DFT results

Compound & Space group & Theory & Remark & Result & experiment \\
\hline
CrPa(PO4)2 & C2/m & r²SCAN+U & - & magnetisation 0.39 T & - \\
Ra2HgO2I2 & C2/m & r²SCAN+rVV10 & - & distance to the next valence band 0.00 eV & - \\
PtSe2Cl2 & C2/m & r²SCAN+rVV10 & - & electron mass within layers 0.93 m_e; electron density of states mass 4.3 m_e; effective density of conduction states at 300 K 2.2e+20 per cm³; distance to the next conduction band 0.43 eV; hole mass 0.74 m_e; hole mass within layers 0.52 m_e & - \\
Pd4CuAg4 & I4/mmm & r²SCAN & - & volume 15.5 Å³/atom & - \\
Sr8As5H & I-4 & r²SCAN+rVV10 shifted to the HSE06 gap & - & refractive index at 589 nm (across c) 3.23; refractive index at 589 nm (along c) 3.37 & - \\
Nb4AgGaC2 & P-6m2 & r²SCAN & - & unscreened plasma energy of free electrons 3.56 eV; least unscreened plasma energy over polarisations 1.81 eV; lowest plasmon 17.88 eV; sunlight absorbed by an opaque piece 44 %; daylight through a 10 nm film 27 %; width of hyperbolic range 0.00 eV & - \\
Ca4SbNTe & Cmcm & r²SCAN+rVV10 & - & hole mass (along c) 0.31 m_e; hole mass (along a) 0.53 m_e; hole mass (along b) 0.61 m_e & - \\
Sr2Pd3Ga4Si & P-4m2 & r²SCAN & - & density 6.72 g/cm³ & - \\
ordered Rb0.5Na0.5AuSe & Amm2 & r²SCAN+rVV10 & - & mean Bader charge (Rb) 0.80 e; mean Bader charge (Na) 0.87 e; mean Bader charge (Au) -0.17 e; mean Bader charge (Se) -0.66 e & - \\
Gd4Cr4O11 & P1 & r²SCAN+U shifted to the HSE06 gap & - & refractive index at long wavelengths 2.32; electronic permittivity 5.40; refractive index at 589 nm 2.49; birefringence at long wavelengths 0.200; birefringence at 589 nm 0.407; onset of direct absorption at 1 per μm 2.63 eV & - \\
CsYPuI6 & P312 & r²SCAN+rVV10 & - & distance to the next valence band of its spin 0.00 eV & - \\
ordered Hf0.5Ti0.5Au & P4mm & r²SCAN & - & resistivity times mean free path along worst axis 25.0 ×10⁻¹⁶ Ω m² & - \\
C6H12MnN8O2 & C2/c & r²SCAN+rVV10 & - & field gradient Vzz (Mn) -2.22 ×10²¹ V/m²; field gradient's asymmetry (Mn) 0.36; quadrupole coupling size (Mn) 17.7 MHz; highest NQR line (Mn) 5.18 MHz; field gradient Vzz (O) -13.2 ×10²¹ V/m²; field gradient's asymmetry (O) 0.72 & - \\
Y10PdCd3 & P63/mmc & r²SCAN & - & field gradient Vzz (Pd) 21.5 ×10²¹ V/m²; field gradient's asymmetry (Pd) 0.00; quadrupole coupling size (Pd) 343 MHz; highest NQR line (Pd) 103 MHz; field gradient Vzz (Cd) 6.11 ×10²¹ V/m²; field gradient's asymmetry (Cd) 0.43 & - \\
ScTiSe3 & C2/m & r²SCAN & - & largest spin moment within a sphere 0.72 μB & - \\
Ce2OCl3 & C2/m & r²SCAN+U & - & distance to the next valence band of its spin 0.93 eV & - \\
CsMg4Mn6O15 & Im-3m & r²SCAN+U & - & electrons per atom (filled shells, Cs 5p) 5.9; band centre from the Fermi level (filled shells, Cs 5p) -7.65 eV; electrons per atom (filled shells, Mn 3d) 4.9; band centre from the Fermi level (filled shells, Mn 3d) -4.76 eV; electrons per atom (filled shells, O 2p) 5.1; band centre from the Fermi level (filled shells, O 2p) -4.12 eV & - \\
CoNi2Cu & Pmmm & r²SCAN & - & unscreened plasma energy of free electrons 6.71 eV; least unscreened plasma energy over polarisations 6.44 eV; lowest plasmon 11.37 eV; plasmonic quality −ε1/ε2 at 633 nm 0.75; sunlight absorbed by an opaque piece 28 %; daylight through a 10 nm film 23 % & - \\
NiC6N2H4Br2 & Pmc21 & r²SCAN+rVV10 & - & electrons per atom (filled shells, H 1s) 0.6; band centre from the valence band top (filled shells, H 1s) -6.53 eV; electrons per atom (filled shells, Br 4p) 5.6; band centre from the valence band top (filled shells, Br 4p) -1.76 eV & - \\
Ca2MnTaO6 & P-1 & r²SCAN+U & Some of its fitted couplings may be false, so none of these values can be relied on & Curie Weiss temperature -24 K & - \\
LuRuH4 & Ama2 & r²SCAN & - & absorption of a small sphere in water (400 to 700 nm) 14 μm²/μm³; absorption of a small sphere in water (700 to 1350 nm) 4.5 μm²/μm³ & - \\
Cu4HgF12 & Immm & r²SCAN & - & states at the Fermi level 0.092 per eV per atom & - \\
MgTl2Po2 & Ibam & r²SCAN+rVV10 & - & electrons per atom (filled shells, Tl 6s) 1.9; band centre from the valence band top (filled shells, Tl 6s) -5.08 eV; electrons per atom (filled shells, Tl 6p) 1.2; band centre from the valence band top (filled shells, Tl 6p) -2.90 eV; electrons per atom (filled shells, Po 6p) 4.6; band centre from the valence band top (filled shells, Po 6p) -1.73 eV & - \\
ordered Mg0.5Cd0.5Br2 & R-3m & r²SCAN + SOC & - & r2SCAN gap with the coupling 3.80 eV & - \\
RbNpSe2 & R-3m & r²SCAN+rVV10 shifted to the HSE06 gap & - & refractive index at long wavelengths 2.41; electronic permittivity 5.80; refractive index at 589 nm 2.75; birefringence at long wavelengths 0.445; birefringence at 589 nm 0.970; onset of direct absorption at 1 per μm 1.67 eV & - \\
CsZnCrCl6 & P312 & r²SCAN+U+rVV10 & - & electrons per atom (filled shells, Cl 3p) 5.6; band centre from the valence band top (filled shells, Cl 3p) -1.65 eV & - \\
Mg2Pd2Pt3 & C2/m & r²SCAN & - & permittivity at 633 nm (ε1) -8.4; permittivity at 633 nm (ε2) 24 & - \\
CaAl & Pbcm & r²SCAN & - & interband ε2 (3 eV) 9.0; interband ε2 (5 eV) 4.7 & - \\
Zr4N3 & I4/mmm & r²SCAN & - & nearest neighbours (Zr–N) 2.19 Å & - \\
Y3AgO6 & P-1 & r²SCAN & - & bulk modulus 149 GPa & - \\
distorted inverse spinel LiCuVO4 & - & r²SCAN+U & - & Curie Weiss temperature 10 K & Curie-Weiss temperature -15 K (orthorhombically distorted inverse spinel) \\
BaV2O6 & P21/c & r²SCAN & - & nearest neighbours (V–O) 1.63 Å; nearest neighbours (Ba–O) 2.73 Å & - \\